Simulation summary

Sc$_{5}$IrAu$_{2}$ (Pbam, no. 55) was studied in DFT-r2SCAN, where its real relative permittivity (n² − k²) at 633 nm equals 0.31 and its Im(ε) at 633 nm equals 17.

ScAgZn$_{4}$ (F$\bar{4}$3m, no. 216) was studied in DFT-r2SCAN, where its real relative permittivity (n² − k²) at 633 nm equals -17 and its Im(ε) at 633 nm equals 20.

SrRuRhP$_{2}$ (I$\bar{4}$m2, no. 119) was studied in DFT-r2SCAN, where its real relative permittivity (n² − k²) at 633 nm equals 3.1 and its Im(ε) at 633 nm equals 14.

NiRuAl2 (Fm-3m) was studied in DFT-r2SCAN, where its real relative permittivity (n² − k²) at 633 nm equals -0.25 and its Im(ε) at 633 nm equals 15.

Mg$_{2}$Sn$_{5}$ (Pmmn, no. 59) was studied in DFT-r2SCAN, where its real relative permittivity (n² − k²) at 633 nm equals -30 and its Im(ε) at 633 nm equals 28.

V5Ge2As (I4/mcm) was studied in DFT-r2SCAN, where its real relative permittivity (n² − k²) at 633 nm equals 1.6 and its Im(ε) at 633 nm equals 22.

ZrTe$_{4}$ (P4/mcc, no. 124) was studied in r2SCAN+rVV10, where its real relative permittivity (n² − k²) at 633 nm equals 12 and its Im(ε) at 633 nm equals 12.

Within DFT-r2SCAN, Y$_{6}$CuSe$_{3}$S$_{2}$ (C2/m, no. 12) is found to have a real relative permittivity (n² − k²) at 633 nm of -2.3 and an Im(ε) at 633 nm of 7.4.

Sr2Au2BiSb (P-6m2) was studied in r2SCAN+rVV10, where its real relative permittivity (n² − k²) at 633 nm equals 17 and its Im(ε) at 633 nm equals 24.

Within DFT-r2SCAN, TaCoIrZn (F$\bar{4}$3m, no. 216) is found to have a real relative permittivity (n² − k²) at 633 nm of 16 and an Im(ε) at 633 nm of 18.

La$_{3}$IrZn$_{3}$ (C2/m, no. 12) was studied in DFT-r2SCAN, where its real relative permittivity (n² − k²) at 633 nm equals -4.7 and its Im(ε) at 633 nm equals 18.

MgTiPt$_{4}$Zn$_{2}$ (P4/mmm, no. 123) was studied in DFT-r2SCAN, where its real relative permittivity (n² − k²) at 633 nm equals 1.3 and its Im(ε) at 633 nm equals 18.

Within DFT-r2SCAN, La$_{2}$Ru$_{2}$B$_{2}$C (C2/m, no. 12) is found to have a real relative permittivity (n² − k²) at 633 nm of 4.8 and an Im(ε) at 633 nm of 14.

Within DFT-r2SCAN, Hf (Im-3m) is found to have a real relative permittivity (n² − k²) at 633 nm of -4.0 and an Im(ε) at 633 nm of 5.6.

TiTa2W (Fm-3m) was studied in DFT-r2SCAN, where its real relative permittivity (n² − k²) at 633 nm equals -1.2 and its Im(ε) at 633 nm equals 12.

Within DFT-r2SCAN, Ti$_{2}$NbRh$_{5}$ (Pbam, no. 55) is found to have a real relative permittivity (n² − k²) at 633 nm of 9.1 and an Im(ε) at 633 nm of 31.

Hf$_{6}$CuZn$_{5}$ (Immm, no. 71) was studied in DFT-r2SCAN, where its real relative permittivity (n² − k²) at 633 nm equals 4.6 and its Im(ε) at 633 nm equals 24.

YSc$_{2}$RhIn$_{3}$Ge$_{2}$ (Amm2, no. 38) was studied in DFT-r2SCAN, where its real relative permittivity (n² − k²) at 633 nm equals 11 and its Im(ε) at 633 nm equals 20.

BaRh6Ge3Si (P-6m2) was studied in DFT-r2SCAN, where its real relative permittivity (n² − k²) at 633 nm equals 0.50 and its Im(ε) at 633 nm equals 25.

ScHf$_{4}$Zr$_{4}$ (I4/mmm, no. 139) was studied in DFT-r2SCAN, where its real relative permittivity (n² − k²) at 633 nm equals -5.4 and its Im(ε) at 633 nm equals 16.

Within DFT-r2SCAN, NbPd$_{3}$Al$_{2}$ (P4/mmm, no. 123) is found to have a real relative permittivity (n² − k²) at 633 nm of -6.7 and an Im(ε) at 633 nm of 11.

Fe$_{2}$CuGa (P4/mmm, no. 123) was studied in DFT-r2SCAN, where its real relative permittivity (n² − k²) at 633 nm equals -4.3 and its Im(ε) at 633 nm equals 17.

Zn$_{2}$Ga$_{3}$Al$_{4}$ (C2/m, no. 12) was studied in DFT-r2SCAN, where its real relative permittivity (n² − k²) at 633 nm equals -56 and its Im(ε) at 633 nm equals 31.

MgPd$_{14}$Al (P4/mmm, no. 123) was studied in DFT-r2SCAN, where its real relative permittivity (n² − k²) at 633 nm equals -13 and its Im(ε) at 633 nm equals 19.